Simulation summary

[PET-OMat-S (machine-learned potential)] intermetallic FeRh4AuGa2 (space group P4/mmm) (remark: doubtful: it relaxed to a cell whose proportions differ from the given one's by over 8%): stiffness matrix element C44 = 94.57 GPa, Poisson's ratio ν_H in the Hill approximation = 0.370, polycrystalline longitudinal elastic wave velocity v_l = 4.719 km/s, polycrystalline transverse sound velocity = 2.143 km/s, θ_D^el = 295.3 K
[MACE-MPA-0 (machine-learned potential)] ZrB2C (space group R-3m): stiffness matrix element C44 = 34.11 GPa, Poisson's ratio ν_H in the Hill approximation = 0.331, polycrystalline longitudinal elastic wave velocity v_l = 8.066 km/s, polycrystalline transverse sound velocity = 4.052 km/s, θ_D^el = 624.1 K
[SevenNet-0 (machine-learned potential)] Zn5OTe4 (space group I-4): stiffness matrix element C44 = 22.14 GPa, Poisson's ratio ν_H in the Hill approximation = 0.369, polycrystalline longitudinal elastic wave velocity v_l = 3.725 km/s, polycrystalline transverse sound velocity = 1.697 km/s, θ_D^el = 193.4 K
[SevenNet-0+D3(BJ) (machine-learned potential)] Ba2CdSe2F2 (space group P-4m2): stiffness matrix element C44 = 25.43 GPa, Poisson's ratio ν_H in the Hill approximation = 0.307, polycrystalline longitudinal elastic wave velocity v_l = 3.590 km/s, polycrystalline transverse sound velocity = 1.894 km/s, θ_D^el = 215.4 K
[HSE] intermetallic MgZrPd2 (space group Fm-3m): stiffness matrix element C44 = 48.36 GPa, Poisson's ratio ν_H in the Hill approximation = 0.363, polycrystalline longitudinal elastic wave velocity v_l = 4.792 km/s, polycrystalline transverse sound velocity = 2.223 km/s, θ_D^el = 288.2 K
[MACE-MPA-0 (machine-learned potential)] scandium rhenium platinum silicide Sc2RePt3Si4 (space group P-4m2): stiffness matrix element C44 = 36.49 GPa, Poisson's ratio ν_H in the Hill approximation = 0.390, polycrystalline longitudinal elastic wave velocity v_l = 4.803 km/s, polycrystalline transverse sound velocity = 2.036 km/s, θ_D^el = 269.4 K
[MACE-MPA-0 (machine-learned potential)] intermetallic NiCo6Al (space group P4/mmm): stiffness matrix element C44 = 128.8 GPa, Poisson's ratio ν_H in the Hill approximation = 0.300
[SevenNet-0 (machine-learned potential)] CuFe3Ni3 (space group R3m): stiffness matrix element C44 = 31.62 GPa, Poisson's ratio ν_H in the Hill approximation = 0.376, polycrystalline longitudinal elastic wave velocity v_l = 4.814 km/s, polycrystalline transverse sound velocity = 2.145 km/s, θ_D^el = 324.6 K
[PET-OMAD-S (machine-learned potential)] In2GaBSb4 (space group I-42m): stiffness matrix element C44 = 34.83 GPa, Poisson's ratio ν_H in the Hill approximation = 0.295, estimated Vickers hardness (empirical correlation) = 3.853 GPa, polycrystalline longitudinal elastic wave velocity v_l = 3.864 km/s, polycrystalline transverse sound velocity = 2.085 km/s, θ_D^el = 227.7 K
[PET-OMat-S (machine-learned potential)] tantalum tungsten germanide TaWGe (space group P-62m): stiffness matrix element C44 = 113.8 GPa, Poisson's ratio ν_H in the Hill approximation = 0.309, polycrystalline longitudinal elastic wave velocity v_l = 4.852 km/s, polycrystalline transverse sound velocity = 2.551 km/s, θ_D^el = 335.5 K
[PET-OMAD-S (machine-learned potential)] SiGe (space group I-4): stiffness matrix element C44 = 56.68 GPa, Poisson's ratio ν_H in the Hill approximation = 0.251, estimated Vickers hardness (empirical correlation) = 6.859 GPa, polycrystalline longitudinal elastic wave velocity v_l = 5.893 km/s, polycrystalline transverse sound velocity = 3.396 km/s, θ_D^el = 405.4 K
[PET-MAD-S 1.6 (machine-learned potential)] BaLuTe2Cl (space group P4/mmm): stiffness matrix element C44 = 13.39 GPa, Poisson's ratio ν_H in the Hill approximation = 0.284, polycrystalline longitudinal elastic wave velocity v_l = 3.527 km/s, polycrystalline transverse sound velocity = 1.937 km/s, θ_D^el = 197.4 K
[PET-OMAD-S (machine-learned potential)] Sn7Ge2Si5 (space group R3m): stiffness matrix element C44 = 21.22 GPa, Poisson's ratio ν_H in the Hill approximation = 0.302, estimated Vickers hardness (empirical correlation) = 3.755 GPa, polycrystalline longitudinal elastic wave velocity v_l = 4.247 km/s, polycrystalline transverse sound velocity = 2.263 km/s, θ_D^el = 250.0 K
[PET-OMat-S (machine-learned potential)] AgScS2 (space group P3m1): stiffness matrix element C44 = 14.65 GPa, Poisson's ratio ν_H in the Hill approximation = 0.359, polycrystalline longitudinal elastic wave velocity v_l = 4.763 km/s, polycrystalline transverse sound velocity = 2.235 km/s, θ_D^el = 270.8 K
[SevenNet-l3i5 (machine-learned potential)] calcium titanium oxide Ca2Ti2O5 (space group P4/mmm), on the lattice of Sr2Ti2O5: stiffness matrix element C44 = 33.31 GPa, Poisson's ratio ν_H in the Hill approximation = 0.272, polycrystalline longitudinal elastic wave velocity v_l = 6.519 km/s, polycrystalline transverse sound velocity = 3.649 km/s, θ_D^el = 508.8 K
[MACE-MPA-0 (machine-learned potential)] hafnium gallium boride Hf5Ga2B3 (space group R-3m): stiffness matrix element C44 = 92.91 GPa, Poisson's ratio ν_H in the Hill approximation = 0.252, polycrystalline longitudinal elastic wave velocity v_l = 4.246 km/s, polycrystalline transverse sound velocity = 2.445 km/s, θ_D^el = 315.0 K
[MACE-MPA-0 (machine-learned potential)] LaMnTiSn2 (space group I-4m2): stiffness matrix element C44 = 29.82 GPa, Poisson's ratio ν_H in the Hill approximation = 0.305, polycrystalline longitudinal elastic wave velocity v_l = 3.934 km/s, polycrystalline transverse sound velocity = 2.082 km/s, θ_D^el = 241.6 K
[MACE-MPA-0 (machine-learned potential)] intermetallic CrCu5 (space group P4/mmm) (remark: not the ground state): stiffness matrix element C44 = 77.00 GPa, Poisson's ratio ν_H in the Hill approximation = 0.367, polycrystalline longitudinal elastic wave velocity v_l = 4.537 km/s, polycrystalline transverse sound velocity = 2.078 km/s, θ_D^el = 304.1 K
[GFN1-xTB (tight binding)] In4Ga2P5As (space group P3m1): stiffness matrix element C44 = 24.67 GPa, Poisson's ratio ν_H in the Hill approximation = 0.322, estimated Vickers hardness (empirical correlation) = 4.072 GPa, polycrystalline longitudinal elastic wave velocity v_l = 4.729 km/s, polycrystalline transverse sound velocity = 2.425 km/s, θ_D^el = 276.6 K
[SevenNet-l3i5 (machine-learned potential)] Lu3As2Se (space group P-3m1): stiffness matrix element C44 = 52.59 GPa, Poisson's ratio ν_H in the Hill approximation = 0.275, polycrystalline longitudinal elastic wave velocity v_l = 3.822 km/s, polycrystalline transverse sound velocity = 2.130 km/s, θ_D^el = 247.7 K
[PET-OMat-S (machine-learned potential)] Cr4Mg2CAs (space group P-3m1): stiffness matrix element C44 = 56.36 GPa, Poisson's ratio ν_H in the Hill approximation = 0.136, polycrystalline longitudinal elastic wave velocity v_l = 5.011 km/s, polycrystalline transverse sound velocity = 3.252 km/s, θ_D^el = 443.8 K
[r²SCAN] yttrium gallium hydride YGaH6 (space group Fm-3m): stiffness matrix element C44 = 11.10 GPa, Poisson's ratio ν_H in the Hill approximation = 0.305, polycrystalline longitudinal elastic wave velocity v_l = 5.555 km/s, polycrystalline transverse sound velocity = 2.942 km/s, θ_D^el = 405.0 K
[GGA-PBEsol] intermetallic ZrPdCuIn (space group F-43m): stiffness matrix element C44 = 75.44 GPa, Poisson's ratio ν_H in the Hill approximation = 0.362, polycrystalline longitudinal elastic wave velocity v_l = 4.682 km/s, polycrystalline transverse sound velocity = 2.175 km/s, θ_D^el = 284.9 K
[PET-OMAD-S (machine-learned potential)] intermetallic Sr2MgAg4Ga3 (space group P-4m2): stiffness matrix element C44 = 25.27 GPa, Poisson's ratio ν_H in the Hill approximation = 0.353, polycrystalline longitudinal elastic wave velocity v_l = 3.537 km/s, polycrystalline transverse sound velocity = 1.686 km/s, θ_D^el = 202.3 K